r2SCAN meta-GGA gives an O atom (bonded to 3 In; 3.06 Å from the defect) at an O vacancy (charge 0; the missing O was bonded to 2 In and 2 Ga; nearest metals Ga at 1.5 Å, Ga at 1.7 Å, In at 2.5 Å, In at 2.7 Å and In at 3.6 Å) in amorphous In-Ga oxide (In:Ga = 3:1) (remark: such values missed their lab check; a learned potential made the glass) a ¹⁷O quadrupolar coupling constant C_Q of 4.51 MHz and a ηQ of 0.11.

LAK on r2SCAN geometries predicts that an O atom (bonded to 2 In, 1 Ga and 1 Zn; 2.71 Å from the defect) at interstitial H (charge -1; as a hydroxyl; nearest metals Zn at 2.3 Å, In at 2.4 Å, In at 2.5 Å, In at 3.0 Å and In at 3.2 Å) in amorphous In-Ga-Zn oxide (In:Ga:Zn = 3:1:1) (remark: such values missed their lab check; a learned potential made the glass; it may ionize in a larger cell; metals trap two of the electrons, and in HSE06 such forms are almost never as stable as charge +1) has a ¹⁷O quadrupolar coupling constant C_Q of 1.63 MHz.

HSE06 on r2SCAN geometries gives an O atom (bonded to 1 In and 2 Zn; 2.78 Å from the defect) at an O vacancy (charge +2; the missing O was bonded to 2 Ga and 2 Zn; nearest metals Ga at 2.1 Å, Zn at 2.2 Å, Zn at 2.4 Å, Ga at 2.4 Å and Zn at 3.2 Å) in amorphous oxide with a metal composition of In:Ga:Zn = 2:1:3 (remark: such values missed their lab check; a learned potential made the glass) a ¹⁷O quadrupolar coupling constant C_Q of 5.11 MHz.

LAK on r2SCAN geometries gives an O atom (bonded to 2 In and 1 Ga; 3.99 Å from the defect) at interstitial H (charge +1; as a hydroxyl; nearest metals Ga at 2.3 Å, Ga at 2.7 Å, In at 2.7 Å, Ga at 2.8 Å and Ga at 2.9 Å) in amorphous In-Ga oxide (In:Ga = 1:2) (remark: such values missed their lab check; a learned potential made the glass; includes a lasting rearrangement of the glass) a ¹⁷O quadrupolar coupling constant C_Q of 4.29 MHz.

HSE06 on r2SCAN geometries gives an O atom (bonded to 3 In and 1 Ga at 1.89 to 2.39 Å) in amorphous oxide with a metal composition of In:Ga:Zn = 1:1:2 (undefected host, quenched structure no. 7) (remark: such values missed their lab check; a learned potential made the glass) a ¹⁷O quadrupolar coupling constant C_Q of 2.20 MHz.

HSE06 on r2SCAN geometries predicts that an O atom (bonded to 2 Ga and 1 Zn; 2.67 Å from the defect) at interstitial H (charge -1; as H on metal; nearest metals Ga at 1.6 Å, Zn at 1.8 Å, Ga at 2.8 Å, Ga at 2.9 Å and In at 3.1 Å) in amorphous oxide with a metal composition of In:Ga:Zn = 1:4:1 (remark: such values missed their lab check; a learned potential made the glass; usually not the lowest form at this charge; includes a lasting rearrangement of the glass) has a ¹⁷O quadrupolar coupling constant C_Q of 6.46 MHz.

r2SCAN meta-GGA predicts that an O atom (bonded to 3 In and 1 Zn; 3.29 Å from the defect) at an O vacancy holding one H (charge +1; as H on metal; the missing O was bonded to 4 In and 1 Zn; nearest metals Zn at 2.1 Å, In at 2.3 Å, In at 2.3 Å, In at 2.5 Å and In at 2.7 Å) in amorphous In-Zn oxide (In:Zn = 2:1) (remark: such values missed their lab check; a learned potential made the glass) has a ¹⁷O quadrupolar coupling constant C_Q of 4.87 MHz and a ηQ of 0.46.

LAK on r2SCAN geometries gives an O atom (bonded to 2 In and 1 Ga; 3.51 Å from the defect) at interstitial H (charge +1; as a hydroxyl; nearest metals In at 2.5 Å, Ga at 2.5 Å, Zn at 2.9 Å, In at 2.9 Å and In at 3.1 Å) in amorphous oxide with a metal composition of In:Ga:Zn = 5:1:3 (remark: such values missed their lab check; a learned potential made the glass; includes a lasting rearrangement of the glass) a ¹⁷O quadrupolar coupling constant C_Q of 4.71 MHz.

HSE06 on r2SCAN geometries predicts that an O atom (bonded to 2 In and 1 Ga; 3.42 Å from the defect) at an O vacancy with one H 3.7 Å away (charge -1; as H on metal; the missing O was bonded to 1 In and 2 Zn; the metals nearest to the vacant site are In at 1.7 Å, Zn at 1.8 Å, Zn at 1.9 Å, Zn at 2.5 Å and Zn at 3.2 Å) in reduced-density amorphous InGaZnO4 (ρ = 5.24 g cm⁻³) (remark: such values missed their lab check; a learned potential made the glass; metals trap two of the electrons, and in HSE06 such forms are almost never as stable as charge +1) has a ¹⁷O quadrupolar coupling constant C_Q of 5.71 MHz.

LAK on r2SCAN geometries predicts that an O atom (bonded to 4 Zn; 3.21 Å from the defect) at an O vacancy holding two H (charge +2; as one H on metal and a hydroxyl; the missing O was bonded to 1 Ga and 3 Zn; nearest metals Zn at 1.7 Å, Zn at 2.0 Å, Zn at 2.9 Å, Ga at 3.0 Å and Zn at 3.1 Å) in amorphous Ga-Zn mixed oxide with a molar Ga-to-Zn ratio of 1:2 (remark: such values missed their lab check; a learned potential made the glass; includes a lasting rearrangement of the glass) has a ¹⁷O quadrupolar coupling constant C_Q of 2.65 MHz.

r2SCAN meta-GGA predicts that an O atom (bonded to 3 In at 2.04 to 2.07 Å) in amorphous In-Ga mixed oxide with a molar In-to-Ga ratio of 1:1 (undefected host, quenched structure no. 5) (remark: such values missed their lab check; a learned potential made the glass) has a ¹⁷O quadrupolar coupling constant C_Q of 4.49 MHz and a ηQ of 0.37.

LAK on r2SCAN geometries gives an O atom (of a hydroxyl; neighbours Zn at 2.04 Å (which has 4 O), Zn at 2.06 Å (4 O), In at 2.47 Å (6 O); H at 0.989 Å; 0.99 Å from the defect) at interstitial H (charge +1; as a hydroxyl; nearest metals Zn at 2.4 Å, Zn at 2.4 Å, Zn at 2.5 Å, In at 2.7 Å and Zn at 2.7 Å) in amorphous In-Zn mixed oxide with a molar In-to-Zn ratio of 1:5 (remark: such values missed their lab check; a learned potential made the glass) a ¹⁷O quadrupolar coupling constant C_Q of -4.46 MHz and a ηQ of 0.44.

LAK on r2SCAN geometries predicts that an O atom (bonded to 2 In and 1 Ga; 3.08 Å from the defect) at an O vacancy holding one H (charge +1; as H on metal; the missing O was bonded to 3 In; nearest metals In at 2.1 Å, In at 2.3 Å, In at 2.5 Å, In at 3.1 Å and In at 3.2 Å) in amorphous oxide with a metal composition of In:Ga:Zn = 4:1:1 (remark: such values missed their lab check; a learned potential made the glass) has a ¹⁷O quadrupolar coupling constant C_Q of 5.63 MHz.

r2SCAN meta-GGA gives an O atom (bonded to 1 In, 1 Ga and 1 Zn at 1.85 to 2.05 Å) in amorphous oxide with a metal composition of In:Ga:Zn = 1:3:2 (undefected host, quenched structure no. 8) (remark: such values missed their lab check; a learned potential made the glass) a ¹⁷O quadrupolar coupling constant C_Q of 4.97 MHz and a ηQ of 0.57.

LAK on r2SCAN geometries predicts that an O atom (bonded to 3 Ga; 3.30 Å from the defect) at an O vacancy (charge +2; the missing O was bonded to 1 In and 2 Ga; nearest metals Ga at 2.2 Å, Ga at 2.4 Å, Ga at 2.8 Å, Ga at 2.8 Å and In at 2.9 Å) in amorphous In-Ga mixed oxide with a molar In-to-Ga ratio of 1:5 (remark: such values missed their lab check; a learned potential made the glass) has a ¹⁷O quadrupolar coupling constant C_Q of 3.94 MHz.

LAK on r2SCAN geometries predicts that an O atom (bonded to 3 In; 2.86 Å from the defect) at an O vacancy (charge +2; the missing O was bonded to 2 In and 1 Ga; nearest metals Ga at 2.0 Å, In at 2.2 Å, In at 2.6 Å, In at 3.0 Å and Ga at 3.4 Å) in amorphous In-Ga mixed oxide with a molar In-to-Ga ratio of 2:1 (remark: such values missed their lab check; a learned potential made the glass) has a ¹⁷O quadrupolar coupling constant C_Q of 3.51 MHz.